ωB97M-V//ωB97X-D3(BJ) gives the gas-phase dissociation NbCl5(PH3) → NbCl4(PH3) + Cl (remark: not checked against measurements) a bond dissociation energy at 0 K of 2.76 eV.

HSE06 (relaxed in HSE06) predicts that substitutional N at the O site in a-InGaZnO with In:Ga:Zn = 2:1:2 (E$_F$ = E$_C$, with ½N$_2$ and ½O$_2$ as reference states) (remark: a learned potential made the glass; not checked against measurements, and a related check on crystals missed) has a formation energy spread (1σ) over sites at charge +1 of 0.44 eV, a formation energy spread (1σ) over sites at charge 0 of 0.14 eV and a formation energy spread (1σ) over sites at charge -1 of 0.28 eV.

transition-state theory on ωB97M-V//PBE0-D3(BJ) predicts that the gas-phase reaction Mo(NEtMe)4 → MoH(NEtMe)3 + MeN=CHMe (remark: not checked against measurements; the saddle lies below the separated products; a ground state's spin is unsure; the products need a change of spin) has a log10 k∞ (s⁻¹) at 200 °C of -0.3, a log10 k∞ (s⁻¹) at 300 °C of 2.1 and a log10 k∞ (s⁻¹) at 400 °C of 3.8.

PW6B95-D3(BJ)//ωB97X-D3(BJ) predicts that the gas-phase abstraction Ti(CH3)Cl3 + H → Ti(CH3)Cl2 + HCl (remark: the same calculation in ωB97M-V missed its lab check on transition metals' reaction enthalpies) has a ΔH$_{rxn}$ at 298 K of -28.9 kJ mol⁻¹.

r2SCAN gives the complex formed by nitrogen at the oxygen position and a vacancy on the indium sublattice in c-In$_2$O$_3$ (charge state +2, at the In site coordinated by 6 O at 2.13–2.23 Å) a Bader partial charge q on one oxygen atom lying 1.9 Å from the defect center of -0.73 e, a Bader partial charge q on one oxygen atom lying 2.0 Å from the defect center of -0.71 e, a mean Bader charge on 2 O atoms at 2.5 Å from the defect centre of -1.23 e, a mean Bader charge on 2 In atoms at 3.1 Å from the defect centre of 1.87 e, a mean Bader charge on 2 O atoms at 3.2 Å from the defect centre of -1.25 e and a Bader partial charge q on one indium atom lying 3.2 Å from the defect center of 1.86 e.

r2SCAN-D4//ωB97X-D3(BJ) gives cleavage of the SnI$_2$–H bond in gas-phase SnHI$_2$ (remark: not checked against measurements) a bond dissociation energy at 0 K of 1.29 eV.

r2SCAN+rVV10 gives the reaction H(g) → H(surface) on H-covered Ru(0001) at a coverage of 11.9 H atoms/nm², starting from the clean surface (0.76 nm^2 surface supercell) (remark: this method missed its lab check) a coverage-averaged reaction energy, 0 → this coverage of -3.01 eV.

r2SCAN predicts that a V_O–H complex near the Si(001)/HfO$_2$ interface (0.3 Å into the amorphous HfO2 from interface 1, the upper (001) face of Si against HfO2) (remark: one site in one model; a metastable level in HSE06; the passivant doesn't stay bonded at the defect; the defect moves or rebonds away from this site; its depth differs with its charge; the same calculation in HSE06 missed its lab check) has a (+2/+1) charge transition level above the Si VBM of 0.15 eV.

HSE06 on r2SCAN+rVV10 geometries predicts that layered hexagonal Al$_{0.83}$Sc$_{0.17}$N doped with 16.7 cat% Ga, held flat (fully relaxed, single Al$_{32}$Sc$_8$Ga$_8$N$_{48}$ SQS) (remark: this method missed its lab check) has a calculated E$_g$ (counting any defect levels) of 3.56 eV.

r2SCAN+rVV10 predicts that the band of the Al-O stretch of OH bonded to two Al and Hf (mixed with the motion of the slab's own bonds; bend of OH bonded to two Al; the lower in wavenumber of 2 such; one mode per cell) at the reacting site after the step O-H* + O-HfCl3* → (O)2HfCl2* + HCl (earlier: HfCl4 binds at O-H and loses Cl as HCl) on hydroxylated α-Al2O3(0001), with 15.3 bridging OH per nm² (1.4 nm² cell) (remark: the product may have lower forms) has an average length of the stretching bonds of 1.873 Å and a longitudinal Cartesian force constant between the bonded atoms of 6.7 eV/Å².

transition-state theory on r2SCAN+rVV10 predicts that bis(ethylcyclopentadienyl)ruthenium adsorbed on a full inhibitor layer of (dimethylamino)trimethylsilane (bound by SiMe3(NMe2) + H* → SiC3H9* + C2H7N; 3.4 per nm²) on Si(100)-(2×1), with one OH and one H on each dimer, and every OH on the same side of the row (1.18 nm² cell) (remark: not checked against measurements; crowded by its periodic images; with estimated vibrations) has an activation energy for molecular desorption from the Arrhenius equation at 250 °C of 0.55 eV, a log10 of the prefactor of molecular desorption in s⁻¹ at 250 °C of 18.2, a log10 of the molecular desorption rate constant in s⁻¹ at 150 °C of 11.7 and a log10 of the molecular desorption rate constant in s⁻¹ at 250 °C of 13.0.

HSE06 predicts that a substitutional rhodium dopant in cubic diamond (C) (most stable configuration of each charge state) has a (+1/0) defect level above the top of the valence band of 2.88 eV, a dε(+1/0)/dP, referenced to the VBM of 3 meV/GPa and a rate of change with pressure of E$_C$ − E$_T$ for the (+1/0) level of 2 meV/GPa.

HSE06 gives an interstitial nitrogen atom in molybdenite (MoS$_2$) (space group P6$_3$/mmc) (chemical potentials referenced to the elemental phases) (remark: a lower state may be missing; not checked against measurements) a midgap formation energy of 3.10 eV, an equilibrium charge state for a mid-gap Fermi level of -1 e, a formation energy in the 0 charge state with the Fermi level at the valence band maximum of 3.14 eV and a formation energy in the -1 charge state with the Fermi level at the valence band maximum of 3.83 eV.

optB88-vdW//r2SCAN+rVV10 gives the reaction Hf(NMe2)4 → HfC4H12N2* + C2H6N* + C2H6N* (Hf(NMe2)4 = tetrakis(dimethylamido)hafnium) at a full inhibitor layer of butanethiol (bound by BuSH → C4H9S* + H*; 0.7 per nm²) on dried amorphous SiO2, with strained, exposed Si and 1.4 free OH per nm² (1.45 nm² cell) (remark: not checked against measurements; one patch of a glass that a learned potential made; the slab has a lower form) an energy change of reaction from isolated reactants to adsorbed products of -1.98 eV.

ωB97M-V/C-PCM//B3LYP-D4 predicts that the aqueous Si(CH$_2$SiH$_3$)$_2$(OH)-CH$_2$SiH$_3$ + HF$_2$⁻ reaction (Si-C bond broken, SiC or SiCO cluster model) (explicit solvation by 3 further H2O, 1 mol dm⁻³ etchant, by an associative mechanism) (remark: this method missed its lab check) has a ΔG‡(25 °C, largest rise from reactants or any earlier minimum) of 148.7 kJ mol⁻¹ and a log10(k$_{Eyring}$/s⁻¹) per bond at 25 °C with 1 mol/L etchant of -13.3.

rev-vdW-DF2 gives breakdown of CH$_3$NH$_2$ already adsorbed on N/Ti-terminated TiN(100) into CH$_3$* and NH$_2$* (remark: not checked against measurements) a ΔE$_r$ (each adsorbed species calculated separately) of 0.29 eV.

r2SCAN-D4//PBE0-D3(BJ) predicts that the gas-phase reaction Ti(N(CH3)2)2Cl2 → TiH(N(CH3)2)Cl2 + CH3NCH2 (remark: not checked against measurements) has an enthalpy of reaction at 298 K of 232.9 kJ mol⁻¹.

ωB97M-V//ωB97X-D3(BJ) gives gaseous Ti(iPr)(OMe)3 (name: isopropyltrimethoxotitanium) a Ti 3d character of the added electron's orbital in the geometry-optimised anion of 85 %, an O 2p character of the added electron's orbital in the geometry-optimised anion of 5 %, an added-electron orbital character not attributable to occupied free-atom shells (geometry-optimized anion) of 7 % and a r.m.s. radius of the attached electron's orbital in the geometry-optimised anion of 1.2 Å.

r2SCAN with semicore states gives an In atom (bonded to 5 O at 2.08 to 2.23 Å) in a-In–Ga–Zn–O with cation ratio In:Ga:Zn = 3:1:1 (defect-free quenched configuration #4) (remark: such values missed their lab check, which had only other elements; a learned potential made the glass) a ¹¹⁵In C_Q of 250 MHz.

rev-vdW-DF2 gives (CH3)2NNH2(ads) → CH3N(CH2)NH2(ads) + H(ads) on the W(110) surface (remark: not checked against measurements) a ΔE$_r$ (each adsorbed species calculated separately) of -0.87 eV.

r2SCAN+rVV10 gives the reaction B-O + H2 → B-H + H-O of one molecule with one B-O bond in borophosphosilicate glass (Si$_{28}$B$_6$P$_4$O$_{75}$, B:P:Si = 3:2:14) (search over bonds of this kind, lowest result) (remark: barely checked against measurements; the glass is a bond-switching model; probably about 0.2 eV too low, to judge by coupled cluster on molecules; the attacked bond doesn't fully break) a transition-state energy relative to the gas-phase molecule and pristine glass of 0.85 eV.

DLPNO-CCSD(T)/CBS//B3LYP-D4 plus ωB97M-V/SMD solvation gives NH$_3$-assisted hydrolysis of the Si–O bond in the SiO$_2$ cluster model SiF$_3$-OSiH$_3$ in aqueous solution (explicit solvation by 3 further H2O, 1 mol dm⁻³ etchant, by an associative mechanism) (remark: this method missed its lab check; in ωB97M-V/SMD it lies below a neighboring minimum, so is no barrier from that side) a ΔG(TS2, 2 H transfers) vs. separated reactants at 25 °C of 20.6 kJ mol⁻¹ and a Gibbs free energy of the fifth transition state (Si–O bond cleavage) relative to the separated reactants at 25 °C of 18.6 kJ mol⁻¹.

PBEsol on r2SCAN geometries predicts that a recoiling Mg atom in MgO (space group Fm-3m) (bonded to 6 O, 184-atom cell at 0 K, kicked along [-0.03 0.87 1], 41° from pointing at a bonded neighbour, on a line that passes 0.2 Å from the Mg atom 3.0 Å ahead, one trajectory after a recoil of 39.1 eV) (remark: not checked against measurements; may depend on the cell's size, as an interstitial ended nearer an image of its vacancy) has a stored defect energy after relaxation of 9.65 eV.

transition-state theory on HSE06-D3(BJ)//r2SCAN+rVV10 gives the reaction Si2H6(g) → Si2H5* + H* (dissociative adsorption) at the two atoms of one dimer (bare Si and bare Si) on clean Si(001)-2×1 with one Sn atom just underneath the site (periodic surface cell, 2.36 nm²) (remark: r2SCAN+rVV10 missed its lab check on barriers) a log₁₀ of the first-order rate constant for reaction from the adsorbed state, in s⁻¹, at 1000 °C of 11.2.